Computed values

With r2SCAN meta-GGA, we obtain for an ordered alloy with yttrium at a site fraction x = 1/16 on the copper sublattice of Cu (Fm-3m, #225) (neutral Cu$_{15}$Y cell, space group Im-3m) (remark: good to about 1 Å³) a volume change per Y atom (from the pure host) of 17.3 Å³.